Computed values

Compound; Symmetry; System; Method; Result
Ag3S4Sb; Pmn2_1; -; r2SCANh; formation energy -0.2 eV atom⁻¹
Mg2Rh3Sn intermetallic; Cmmm; (151) face; r2SCAN meta-GGA; surface energy per unit area 1.8 J/m²
CuLa5Ni4O20Sr5; P1; -; r2SCAN, quasi-harmonic to first order; "average linear CTE at 300 K (r2SCAN) 11.6 ppm/°C; average linear thermal expansion coefficient from 300 to 1000 K calculated with r2SCAN 12.9 ppm/°C; r2SCAN Grüneisen parameter γ at 300 K 1.88; α_V B_T (300 K, r²SCAN) 5.07 MPa/K"
smirnite (Bi2O5Te); -; (100) face; the study of adsorption in HSE06+D4 (starting from r2SCAN's structures); adsorption energy E_ads of OH calculated using HSE06 with the D4 dispersion correction 1.99 eV
ordered Hg0.25Zn0.75Te; I-42m; -; HSE06 hybrid DFT; calculated E_g 1.6 eV
CsCu3S2 (cesium copper sulfide); C2/m; (310) face; r2SCAN meta-GGA; surface energy per unit area 0.3 J/m²
zinc diselenide; P-42_1m; -; the study of doping limits (r2SCAN+rVV10, against HSE06's band edges); "E_CBM − E_pin for n-type doping 0.21 eV; p-type pinning level E_pin − E_VBM -0.29 eV; max(n-type doping limit below CBM, p-type doping limit above VBM) 0.21 eV"
BiSb7Te12; C2/m; zinc on the antimony site; derived from HSE06, and from a hydrogen-like model (on r2SCAN+rVV10's band mass), and from the study of a defect (r2SCAN+rVV10, against HSE06's band edges); formation energy ΔE_f of the ionised Zn dopant at the VB maximum 0.49 eV
AlSiTe; R-3m; -; r2SCAN+rVV10; formation energy -0.3 eV atom⁻¹
Th2Mg3Cd; P63/mmc; (11-20) surface; r2SCAN+rVV10; work function Φ 3.8 eV
Ca7GeMo8O32; P1; -; r2SCANh; net spin moment 0.0 Bohr magnetons per atom
copper(I) tetracyanoborate; P-43m; -; HSE06 hybrid DFT; calculated E_g 4.8 eV
ordered GeTe0.8S0.2 (010); Imm2; alternative slab cut; r2SCAN+rVV10; surface energy per unit area 0.3 J/m²
Y3PtGe2 (yttrium platinum germanide); Pnma; (101) face; the study of adsorption in HSE06+D4 (starting from r2SCAN's structures); ΔE_O* (HSE06+D4) -3.28 eV
O6Si2Sn; C2/c; -; r2SCAN meta-GGA; r2SCAN high-frequency relative permittivity 2.92
Pr2MgSb4 (praseodymium magnesium antimonide); P-4m2; (110) face; r2SCAN+rVV10; surface energy per unit area 0.8 J/m²